DFT results

Si2ClF5 [I4mm]
functional: r2SCAN
minimum optical phonon frequency ω_min at the Γ point (imaginary modes negative): -65.38 cm⁻¹
orientationally averaged electronic relative permittivity ε_r,∞: 2.047
mean long-wavelength refractive index: 1.431
extraordinary minus ordinary refractive index: -0.007